1. ScSbSe2Te, neutral tellurium monovacancy (V_Te) (next to 3 Sb) in a sheet, simulation box of 30 atoms: r2SCAN+rVV10 (remark: doubtful) electron affinity 4.58 eV
2. YS2 [P21/c], (001) surface, 15.4 Å film: DFT (LDA) electron affinity 4.36 eV
3. NaPSe3 [C2/m], (110) surface, 12.0 Å film: HSEsol electron affinity 3.93 eV
4. ordered Cd0.8Hg0.2S0.6Te0.4 [#8], (010) slab, t_film = 8.6 Å: DFT-HSE06 electron affinity 3.88 eV
5. CaO [#194], (0001) slab, t_film = 9.5 Å: DFT-PBEsol electron affinity 1.29 eV [lab value: CaO (Fm-3m): electron affinity 1 eV]
6. ordered In0.2Al0.8As0.6Sb0.4 [#5], (100) slab, t_film = 9.4 Å: DFT-HSE06 electron affinity 4.10 eV
7. AgH3NBr [P21/m], (010) surface, 5.9 Å film: vdW-DF2 electron affinity 3.25 eV
8. SrZn2F6 [#162], (11-20) slab, t_film = 8.0 Å: DFT-HSE06 electron affinity 2.74 eV
9. GeO2, (001) film, thickness t ≈ 10 Å: DFT-HSE06 electron affinity 5.29 eV
10. CsGaBiH [#156], (11-20) slab, t_film = 6.8 Å: AM05 electron affinity 2.11 eV
11. RbSnCl3 [#38], (010) slab, t_film = 15.2 Å: DFT-HSE06 (remark: doubtful: the cells may differ in a second way, such as a distortion that only some of them made, so their differences needn't come from the stated change) electron affinity 2.67 eV
12. ordered In0.5Al0.5P0.5Sb0.5 [#160], (11-20) slab, t_film = 6.3 Å: DFT (LDA) electron affinity 4.82 eV
13. CoO8Cl2, bromine-for-chlorine substitution (Br_Cl) in a sheet, 1-in-6 replacement: DFT-HSE06 (remark: doubtful) electron affinity 4.70 eV
14. Sc2Te3 [R-3], (10-10) surface, 8.1 Å film: SCAN electron affinity 4.57 eV
15. SrCuP [#187], (11-20) slab, t_film = 6.1 Å: r2SCAN+SOC electron affinity 3.02 eV
16. CrAlF6 [#148], (11-20) slab, t_film = 7.4 Å: DFT-HSE06 electron affinity 5.69 eV